First-principles data

At the RPBE//rev-vdW-DF2 level, H2O2_ad → 2 OH_ad on W(110) (remark: no saddle, as the path falls straight to the products; a reactant or product has no intact minimum) shows an energy of the proposed path's top relative to the gas-phase reactant of -1.68 eV.
According to r2SCAN-D4//ωB97X-D3(BJ), the gas-phase dissociative ionization e⁻ + VO → V⁺ + O + 2 e⁻ (remark: not checked against measurements) has a thermochemical threshold energy at 0 K of 13.50 eV.
At the ωB97X-D3(BJ) level, the reactant complex of the gas-phase abstraction Ni(dmap)2 + OH → Ni(CH3N(CH3)CH2C(CH3)O)(dmap) + H2O (doublet; dmap: 1-dimethylamino-2-propoxide) shows an entropy at 298 K and 1 bar relative to the separated reactants of -147.7 J/(mol K), a Ni-O distance (additional bond between the two reactants) of 1.90 Å, a Ni-O Mayer bond order (additional bond between the two reactants) of 0.83, a total Hirshfeld charge on the first reactant's atoms of 0.29 e and a net spin population on the first reactant's atoms of 0.80.
At the HSE06 on r2SCAN geometries level, a Zn atom (bonded to 4 O; 3.10 Å from the defect) at interstitial H (charge -1; as H on metal; nearest metals Ga at 1.6 Å, Zn at 3.1 Å, Zn at 3.2 Å, Ga at 3.2 Å and Zn at 3.3 Å) in low-density non-crystalline InGaZnO4 (mass density 5.24 g/cm³) (remark: such values missed their lab check; a learned potential made the glass; usually not the lowest form at this charge; the sign means little, as η is near 1) shows a quadrupole coupling C_Q of ⁶⁷Zn of 19.0 MHz.
According to r2SCAN-D4//ωB97X-D3(BJ), the gas-phase ion-pair formation e⁻ + PH(OMe) → P(OMe)⁺ + H⁻ + e⁻ (remark: not checked against measurements) has a thermochemical threshold energy at 0 K of 10.43 eV.
According to ωB97X-D3(BJ), the gas-phase protolysis Pt(acac)2 + HCl → Pt(acac)Cl + Hacac (Hacac: acetylacetone (enol), acac: acetylacetonate) has a Pt-O distance (reacting bond in the first reactant) of 1.99 Å, a Pt-O Mayer bond order (reacting bond in the first reactant) of 1.21, a Hirshfeld charge on the Pt in the first reactant of 0.34 e, a H-Cl distance (reacting bond in the second reactant) of 1.28 Å and a H-Cl Mayer bond order (reacting bond in the second reactant) of 0.99.
At the transition-state theory on HSE06-D3(BJ)//r2SCAN+rVV10 level, the reaction N-H* + HfCl4 → N-HfCl3* + HCl at a full inhibitor layer of benzotriazole (bound by benzotriazole + NH2* → C6H4N3* + NH3; 3.4 per nm²) on amorphous Si3N4 with 4.3 NH2 and 4.3 NH per nm² (1.16 nm² cell, gas at 10 Pa) (remark: not checked against measurements; from a constrained structure, not a true saddle; its edge-sharing tetrahedra may be unusually reactive; one patch of a glass that a learned potential made; the slab has a lower form; with estimated vibrations) shows a log10 of the rate constant of the reaction from the adsorbed state in s⁻¹ (250 °C) of -7.8.
At the rev-vdW-DF2 level, the reaction cyclo[CCCHCHCH]* → CCHCHCHC* on Mo(110) shows a C-C distance in the transition state (breaking bond) of 1.97 Å, a magnitude of the transition state's imaginary frequency (rigid slab) of 401 cm-1, a net Bader charge on the adsorbate in the transition state of -1.52 e and a zero-point correction to the forward barrier of -0.09 eV.
At the PBE0-D3(BJ) level, gaseous ReO3Me shows a dipole moment of 3.14 D, a HOMO energy of -9.68 eV, a computed HOMO-LUMO gap of 6.84 eV, a zero-point energy of 121.0 kJ/mol, a standard entropy at 298 K of 327 J/(mol K) and a harmonic wavenumber of the strongest infrared band of 1030 cm-1.
At the r2SCAN-D4//ωB97X-D3(BJ) level, the gas-phase DI channel e⁻ + GaH2(NH2) → 2e⁻ + GaH(NH2)⁺ + H (remark: not checked against measurements) shows a thermochemical threshold energy at 0 K of 10.29 eV.
At the r²SCAN level, InP (F-43m) (under a constant hydrostatic pressure of 4 GPa, in tension along [111], other stresses relaxed, stress and strain counted from the hydrostatic state) shows a distance between the In-P neighbours that the load stretches most (at 0% tensile strain) of 2.513 Å, a distance between the In-P neighbours that the load stretches most (at 1% tensile strain) of 2.523 Å, a distance between the In-P neighbours that the load stretches most (at 2.5% tensile strain) of 2.538 Å, a distance between the In-P neighbours that the load stretches most (at 5% tensile strain) of 2.567 Å, a distance between the In-P neighbours that the load stretches most (at 7.5% tensile strain) of 2.605 Å and a distance between the In-P neighbours that the load stretches most (at 10% tensile strain) of 2.648 Å.
According to HSE06, Zn-Si co-doped wurtzite AlN with 4.17% Zn and 4.17% Si on the cation sites (stress-free, one quasi-random Al44Zn2Si2N48 cell, single domain) (remark: not checked against measurements) has an elastic constant C11 of 402 GPa, an elastic constant C12 of 140 GPa, an elastic constant C13 of 109 GPa, an elastic constant C33 of 383 GPa and an elastic constant C44 of 120 GPa.
At the r2SCAN + a Boltzmann size-effect model level, delta-Ga3Ni5 ((110) top surface, current in that plane and perpendicular to [001], single crystal with fully diffuse surfaces, with the a axis shorter than b) (remark: not checked against measurements; its bulk resistivity comes from a calculation that missed its lab check) shows a thin-film resistivity at 295 K (5 nm thick) of 25.5 μΩ cm, a thin-film resistivity at 295 K (10 nm thick) of 19.9 μΩ cm and a thin-film resistivity at 295 K (20 nm thick) of 16.9 μΩ cm.
According to r2SCAN ΔSCF, an O atom (neighbours Ga at 1.82 Å (which has 4 O), In at 2.19 Å (6 O), In at 2.21 Å (6 O); 2.72 Å from the defect) at an O vacancy holding one H (charge +1; as H on metal; the missing O was bonded to 2 In and 1 Zn; nearest metals In at 2.1 Å, In at 2.1 Å, Zn at 2.2 Å, In at 3.2 Å and Zn at 3.2 Å) in a-InGaZnO (In:Ga:Zn = 5:1:3) (remark: not checked against measurements; a learned potential made the glass; without the cell's charged background, about 0.2 eV higher per unit of positive charge) has a core-level O 1s binding-energy shift (relative to its element's mean in the defect-free film) of 0.21 eV.
According to r2SCAN-D4/SMD//B3LYP-D4, the splitting of SiF3-OSiH3 (model cluster for SiO2) at its Si–O bond by aqueous HF with two etchant molecules taking part (3 further explicit waters, etchant at 1 mol/L, its parts already together, associative path) (remark: this method missed its lab check) has a Gibbs energy of the reactant complex relative to the separated reactants (25 °C) of 18.5 kJ/mol, a Gibbs energy of the first transition state relative to the separated reactants (Si-F forms and H transfer, 25 °C) of 22.1 kJ/mol, a Gibbs energy of the first intermediate relative to the separated reactants (adduct, 25 °C) of 4.1 kJ/mol, a Gibbs energy of the second transition state relative to the separated reactants (Si-F forms and 2 H transfers, 25 °C) of 21.1 kJ/mol, a Gibbs energy of the second intermediate relative to the separated reactants (adduct, 25 °C) of -11.5 kJ/mol and a Gibbs energy of the third transition state relative to the separated reactants (Si-O breaks and H transfer, 25 °C) of 5.4 kJ/mol.
At the RPBE//r2SCAN+rVV10 level, the etch reaction NiCl2(s) + pyridine(g) → NiCl2(py)(g) (py = pyridine) of bulk solid NiCl2 (R-3m) (remark: only r2SCAN+rVV10 has a lab check's verdict) shows an overall reaction energy per atom removed of 0.01 eV.
According to r²SCAN, interstitial He at the intrinsic stacking fault on (111) in Rh (Fm-3m) (remark: not checked against measurements) has a segregation energy (on the lowest site in the fault, negative if bound) of -0.212 eV.
According to optB88-vdW//rev-vdW-DF2, a layer of adsorbed SiH on silicon-terminated NiSi2 (111) (1.15 nm² cell) (remark: not checked against measurements; at best metastable in rev-vdW-DF2) has a mean formation energy per adsorbate (11.3 per nm², against SiH4(g) and H2(g)) of -0.09 eV.
According to PBEsol ΔSCF on r2SCAN+rVV10 geometries, an O atom (in H3O4Ru; bonded to H and Ru, and to Si of the surface; O-Ru 2.25 Å, O-surface Si 1.70 Å) of reacted RuO4 (split into ORu (on C and Si) and 3 × OH (with H from the slab, on Si)) on hydrogen-terminated 4H-SiC(0001) with a single Si–H bond on every outermost Si atom (coverage 1.02 per nm²) (remark: its lab check passed, but had no case like this; other products may be lower) has a core-level O 1s binding energy (from the vacuum level of the adsorbate-free surface, calibrated to one measured line) of 538.00 eV.
According to HSE06 ΔSCF on r2SCAN geometries, interstitial B in alpha-quartz SiO2 (P3221) (charge +1, atom: O with 1 B at 1.31 Å and 1 Si at 1.63 Å, part of the defect) (remark: such values missed their lab check) has a core-level O 1s binding-energy shift (relative to the perfect crystal) of 1.53 eV.
According to ωB97X-D3(BJ), gaseous CF2I2⁻ (doublet, anion of: difluorodiiodomethane) has a zero-point energy of 0.246 eV, a lowest harmonic wavenumber of 55 cm-1 and a highest harmonic wavenumber of 1076 cm-1.
At the r2SCAN+rVV10 level, wurtzite ZnO containing 16.7 at.% calcium relative to total cations (stress-free, one quasi-random Zn40Ca8O48 cell, single domain) (remark: not checked against measurements) shows a piezoelectric constant e33 of 1.65 C/m², a piezoelectric constant e31 of -0.67 C/m², a piezoelectric constant e15 of -0.47 C/m² and a piezoelectric constant e31,f of a clamped film of -1.85 C/m².
According to PBE0-D3(BJ)/SMD//B3LYP-D4, the wet-etch step in which HCl in water breaks the Si-Ge bond of the SiGe cluster model Si(GeH3)(OH)2-GeH3 (3 further explicit waters, etchant at 1 mol/L, its parts already together, direct path with no adduct) (remark: this method missed its lab check) has a Gibbs energy of the reactant complex relative to the separated reactants (25 °C) of 8.1 kJ/mol, a Gibbs energy of the first transition state relative to the separated reactants (Si-Cl forms and Si-Ge breaks, 25 °C) of 95.3 kJ/mol, a Gibbs energy of the intermediate relative to the separated reactants (with the bond broken and a new group on the center, 25 °C) of 77.4 kJ/mol, a Gibbs energy of the second transition state relative to the separated reactants (2 H transfers, 25 °C) of 75.0 kJ/mol and a Gibbs energy of the product complex relative to the separated reactants (25 °C) of -42.7 kJ/mol.
According to harmonic transition-state theory on RPBE//rev-vdW-DF2, the reaction Ru(EtCp)(dmpd)* → Ru(EtCp)* + dmpd* on Ru(10-11) (dmpd: 2,4-dimethylpentadienyl) (remark: the path may rise further; only an estimate, as no saddle converged) has a log10 of the backward rate constant in s⁻¹ (300 °C, per site at unit coverages) of -18.6 and a log10 of the reaction probability per collision from the gas (300 °C) of -15.5.